Simulation summary

Lu₂Mn₂Ga₂O₉ (space group Pbam, no. 55) | PBE+U | cell length a 7.212 Å | cell parameter along the b axis 9.088 Å | length of lattice vector c 5.951 Å
Na₂CoRuO₄ (space group C2/m, no. 12) | PBE | cell length a 10.95 Å | cell parameter along the b axis 3.027 Å | length of lattice vector c 5.298 Å | D_calc 5.173 g/cc | average nearest-neighbor distance ⟨dNN⟩ 2.132 Å | conventional unit-cell parameter β 99.34 deg
Cr₂PI (space group Pmn2₁, no. 31) | PBE | cell length a 3.774 Å | cell parameter along the b axis 6.686 Å | length of lattice vector c 6.316 Å | D_calc 5.458 g/cc | average nearest-neighbor distance ⟨dNN⟩ 2.559 Å
ordered SnS₁.₂₅Se₀.₇₅ (space group P3m1, no. 156) | PBE+D3(BJ) | cell length a 3.725 Å | length of lattice vector c 23.60 Å | D_calc 5.106 g/cc | average nearest-neighbor distance ⟨dNN⟩ 2.631 Å | minimum distance from Se to its nearest neighbors 2.691 Å | distance from selenium to the furthest atom in its first coordination sphere 2.698 Å
ordered Mg₀.₂Zn₀.₈S₀.₈Se₀.₂ (space group R3m, no. 160), -1.2% (0001) biaxial strain | PBEsol | cell length a 3.818 Å | length of lattice vector c 47.91 Å | D_calc 4.060 g/cc | average nearest-neighbor distance ⟨dNN⟩ 2.333 Å | minimum distance from S to its nearest neighbors 2.304 Å | distance from sulfur to the furthest atom in its first coordination sphere 2.450 Å
Zr₂TiVC₄ (space group Pmmm, no. 47), under uniaxial strain of +2% in the [100] direction | PBE | cell length a 3.257 Å | cell parameter along the b axis 4.465 Å | length of lattice vector c 6.360 Å | D_calc 5.912 g/cc | average nearest-neighbor distance ⟨dNN⟩ 2.233 Å | minimum distance from C to its nearest neighbors 2.232 Å
CoPd (space group P3m1, no. 156) | PBEsol | cell length a 2.645 Å | length of lattice vector c 16.79 Å | D_calc 10.80 g/cc | average nearest-neighbor distance ⟨dNN⟩ 2.538 Å | minimum distance from Pd to its nearest neighbors 2.575 Å | distance from palladium to the furthest atom in its first coordination sphere 2.817 Å
ordered In₀.₇₅Ga₀.₂₅Se (space group Pm, no. 6) | PBE+D3(BJ) | cell length a 6.883 Å | cell parameter along the b axis 3.964 Å | length of lattice vector c 16.47 Å | D_calc 5.397 g/cc | average nearest-neighbor distance ⟨dNN⟩ 2.589 Å | conventional unit-cell parameter β 90.10 deg